First-principles data

rhombohedral ScAlO3 (scandium aluminate) (R3c, #161), -1.5% (0001) biaxial strain by SevenNet-0 (machine-learned potential) => E_strained − E_unstrained 6.078 meV per atom, mean biaxial stress (tension positive) -6.538 GPa
In2GaAl5N8 (P3m1), -1.6% biaxial strain in the (0001) plane by PET-MAD-S 1.6 (machine-learned potential) => E_strained − E_unstrained 7.477 meV per atom, mean biaxial stress (tension positive) -6.499 GPa
orthorhombic Mn2CoNi (Pmmm, #47), -0.5% (001) biaxial strain by MEAM (force field) => E_strained − E_unstrained 0.491 meV per atom, mean biaxial stress (tension positive) -1.363 GPa
CSi3 (P3m1), +0.5% biaxial strain in the (0001) plane by Tersoff (force field) => E_strained − E_unstrained 0.380 meV per atom, mean biaxial stress (tension positive) 0.849 GPa
monoclinic FeNiSi2 (P21, #4), uniaxial strain ε = +1% along [100] by PBE => E_strained − E_unstrained 0.890 meV per atom, axial stress under uniaxial loading (tensile positive) 2.631 GPa
monoclinic Pb6S3Se2Te (P2/m, #10), uniaxial strain ε = -1% along [100] by PET-OMat-S (machine-learned potential) => E_strained − E_unstrained 0.400 meV per atom, axial stress under uniaxial loading (tensile positive) -0.431 GPa
Pb2HfTiO6 (P4mm), +3% biaxial strain in the (001) plane, other dimensions held by MACE-MPA-0 (machine-learned potential) => E_strained − E_unstrained 22.87 meV per atom, mean biaxial stress (tension positive) 8.180 GPa
In2GaAl4P7 (Imm2), -1% biaxial strain in the (001) plane by MACE-MPA-0 (machine-learned potential) => E_strained − E_unstrained 1.605 meV per atom, mean biaxial stress (tension positive) -1.157 GPa
HfTiO4 (I-4m2), +1.6% biaxial strain in the (001) plane by r2SCAN => E_strained − E_unstrained 5.906 meV per atom, mean biaxial stress (tension positive) 4.728 GPa
rhombohedral KLiTa2O6 (R3, #146), +1.5% (0001) biaxial strain by r2SCAN => E_strained − E_unstrained 2.947 meV per atom, mean biaxial stress (tension positive) 2.829 GPa
SnMoSe4, sheet, uniaxially strained in-plane by +2.4%, normal to a shortest lattice vector by PET-OMat-S (machine-learned potential) => E_strained − E_unstrained 3.536 meV per atom, uniaxial stress (tension positive) 1.218 N/m
rhombohedral Ru4GeSi3 (R3, #146), -1.5% (0001) biaxial strain by PBEsol => E_strained − E_unstrained 8.557 meV per atom, mean biaxial stress (tension positive) -7.025 GPa
wurtzite zinc selenide (P63mc, #186), +0.75% (0001) biaxial strain by PET-MAD-S 1.6 (machine-learned potential) => E_strained − E_unstrained 0.967 meV per atom, mean biaxial stress (tension positive) 0.900 GPa
orthorhombic Fe4Co (Fmmm, #69), uniaxial strain ε = -2% along [010] by MEAM (force field) => E_strained − E_unstrained 3.153 meV per atom, axial stress under uniaxial loading (tensile positive) -4.243 GPa
rhombohedral Fe2S3 (iron(III) sulfide) (R-3c, #167), uniaxial strain ε = +1.5% along [0001] by PBE => E_strained − E_unstrained 1.780 meV per atom, axial stress under uniaxial loading (tensile positive) 2.415 GPa
orthorhombic Ti2PtPdSi2 (Pmn21, #31), uniaxial strain ε = -1.2% along [001] by PET-OMat-S (machine-learned potential) => E_strained − E_unstrained 1.700 meV per atom, axial stress under uniaxial loading (tensile positive) -3.037 GPa
monoclinic SnPbSi4Ge6 (Pm, #6), -4.5% biaxial strain parallel to (010), zero out-of-plane strain by r2SCAN => E_strained − E_unstrained 61.51 meV per atom, mean biaxial stress (tension positive) -9.738 GPa
monoclinic Zn4Te3S (Cm, #8), uniaxial strain ε = +3% along [010] by Stillinger-Weber (force field) => E_strained − E_unstrained 5.253 meV per atom, axial stress under uniaxial loading (tensile positive) 2.058 GPa
monoclinic Pb3Ti2SnO9 (Cm, #8), uniaxial strain ε = -2% along [001] by PBE => E_strained − E_unstrained 1.759 meV per atom, axial stress under uniaxial loading (tensile positive) -1.688 GPa
rhombohedral CdCl2 (cadmium chloride) (R-3m, #166), +1.5% (0001) biaxial strain by PET-OMat-S+D3(BJ) (machine-learned potential) => E_strained − E_unstrained 2.238 meV per atom, mean biaxial stress (tension positive) 0.924 GPa
trigonal In2GaP2Sb (P3m1, #156), strained +4.5% in shear between [0001] and [11-20] by PBEsol => E_strained − E_unstrained 4.202 meV per atom, tangential stress 1.122 GPa
rock-salt lithium chloride (Fm-3m, #225), +0.8% (110) biaxial strain by PBE => E_strained − E_unstrained 0.467 meV per atom, mean biaxial stress (tension positive) 0.544 GPa
tetragonal SnSi4Ge5 (I-4, #82), +2% strain along [100], no Poisson relaxation by PET-OMat-S (machine-learned potential) => E_strained − E_unstrained 3.282 meV per atom, axial stress under uniaxial loading (tensile positive) 2.259 GPa
triclinic Zr2Br3Cl5 (P1, #1), +2% biaxial strain parallel to (001), zero out-of-plane strain by PET-MAD-S 1.6+D3(BJ) (machine-learned potential) => E_strained − E_unstrained 2.220 meV per atom, mean biaxial stress (tension positive) 0.559 GPa
trigonal CoPt3Al6 (P3m1, #156), +0.8% (0001) biaxial strain by SevenNet-0 (machine-learned potential) => E_strained − E_unstrained 1.207 meV per atom, mean biaxial stress (tension positive) 1.540 GPa
monoclinic GaAlAs2 (Cm, #8), +2% (001) biaxial strain by PET-OMat-S (machine-learned potential) => E_strained − E_unstrained 7.184 meV per atom, mean biaxial stress (tension positive) 2.357 GPa
tetragonal MnCoNi6 (P4/mmm, #123), +0.8% (001) biaxial strain by MEAM (force field) => E_strained − E_unstrained 0.946 meV per atom, mean biaxial stress (tension positive) 1.710 GPa
orthorhombic Mg3Zn4O7 (Imm2, #44), strained +0.75% in shear between [010] and [100] by MACE-MPA-0+D3(BJ) (machine-learned potential) => E_strained − E_unstrained 0.044 meV per atom, tangential stress 0.157 GPa
monoclinic In2TeSe (Cm, #8), strained +2.25% in shear between [001] and [010] by SevenNet-l3i5+D3(BJ) (machine-learned potential) => E_strained − E_unstrained 0.699 meV per atom, tangential stress 0.307 GPa
Hg2SSe (Cm), +2.4% biaxial strain in the (001) plane, other dimensions held by PET-OMAD-S (machine-learned potential) => E_strained − E_unstrained 10.58 meV per atom, mean biaxial stress (tension positive) 2.477 GPa
GaTe (gallium telluride), sheet, uniaxially strained in-plane by +1%, normal to a shortest lattice vector by MACE-MPA-0+D3(BJ) (machine-learned potential) => E_strained − E_unstrained 0.401 meV per atom, uniaxial stress (tension positive) 0.319 N/m
cubic BiCl3 (bismuth chloride) (Pm-3m, #221), -2% (001) biaxial strain by PET-MAD-S 1.6 (machine-learned potential) => E_strained − E_unstrained 9.917 meV per atom, mean biaxial stress (tension positive) -2.141 GPa